- beta-Si<sub>3</sub>N<sub>4</sub>, H<sub>i</sub>–Ti<sub>Si</sub> complex, N↑ − N↓ equivalent to 1 μB at q = -2 and 0 μB at q = -3, higher-lying local minimum at q = -2: HSE06 (remark: a lower electronic state was found; the pair isn't bound at some charges; such barriers missed their lab check, and real ones can be far lower) classical capture barrier from the configuration-coordinate curves (electron capture at charge -2) 0.14 eV, Marcus capture barrier (electron capture at charge -2) 0.14 eV
- rutile TiO<sub>2</sub> in P4<sub>2</sub>/mnm, Ga<sub>Ti</sub> center, M<sub>tot</sub> = 2 μ_B at q = +1, M<sub>tot</sub> = 1 μ_B at q = 0: DD-r2SCAN (remark: depends on the cell's size; from an extrapolated curve; such barriers missed their lab check, and real ones can be far lower) classical capture barrier from the configuration-coordinate curves (electron capture at charge +1) 0.74 eV, Marcus capture barrier (electron capture at charge +1) 0.71 eV
- monoclinic ZrO2 in P21/c, As on Zr's site, net spin 0 μB at charge +1 and 1 μB at charge 0: HSE06 (remark: one charge is never the lowest (negative U); one vibration describes it poorly; from an extrapolated curve; such barriers missed their lab check, and real ones can be far lower) classical capture barrier from the configuration-coordinate curves (electron capture at charge +1) 0.05 eV
- zircon-type HfSiO<sub>4</sub>, Bi<sub>Hf</sub> center, M<sub>tot</sub> = 1 μ_B at q = 0, M<sub>tot</sub> = 0 μ_B at q = -1: HSE06 (remark: such barriers missed their lab check, and real ones can be far lower) classical capture barrier from the configuration-coordinate curves (hole capture at charge -1) 0.46 eV, Marcus capture barrier (hole capture at charge -1) 0.34 eV
- 4H-SiC in P63mc, C on Si's site next to interstitial F, on the hexagonal site of Si, net spin 0 μB at charge +1 and 1 μB at charge 0: HISS (remark: one charge is never the lowest (negative U); from an extrapolated curve; such barriers missed their lab check, and real ones can be far lower) classical capture barrier from the configuration-coordinate curves (electron capture at charge +1) 0.11 eV
- diamond cubic Si in Fd-3m, C on Si's site next to interstitial Cl, net spin 1 μB at charge 0 and 0 μB at charge -1, in a metastable form at charge 0: r²SCAN (remark: it has rearranged away from the named sites; such barriers missed their lab check, and real ones can be far lower) classical capture barrier from the configuration-coordinate curves (electron capture at charge 0) 0.04 eV, Marcus capture barrier (electron capture at charge 0) 0.04 eV, Marcus capture barrier (hole capture at charge -1) 0.42 eV
- β-Ga<sub>2</sub>O<sub>3</sub>, P<sub>O</sub> center, on the O site with 4 Ga neighbours at a mean 2.01 Å, and after taking an electron on the O site with 3 Ga neighbours at a mean 1.87 Å, net spin 0 μB at charge +7 and 1 μB at charge +6: HISS (remark: it has rearranged away from the named sites; the same atoms are lower as another defect; one charge is never the lowest (negative U); an unsure charge correction; one vibration describes it poorly; from an extrapolated curve; such barriers missed their lab check, and real ones can be far lower) classical capture barrier from the configuration-coordinate curves (electron capture at charge +7) 0.01 eV, Marcus capture barrier (electron capture at charge +7) 0.01 eV
- cubic In<sub>2</sub>O<sub>3</sub>, V<sub>In</sub>–Sn<sub>In</sub> complex, In sites: CN = 6 to O, d<sub>avg</sub> = 2.18 Å, and CN = 6 to O, d<sub>avg</sub> = 2.19 Å, M = 2 μB (q = +2), 1 μB (q = +1): HISS (remark: such barriers missed their lab check, and real ones can be far lower) classical capture barrier from the configuration-coordinate curves (electron capture at charge +2) 0.27 eV, Marcus capture barrier (electron capture at charge +2) 0.29 eV